DFT results

Q: What does r²SCAN+rVV10+SOC give for InGaPSb (Pmn2₁)?
A: The density of states N(E) averaged over approximately EF ± 0.2 eV is 0.017 states/eV per atom.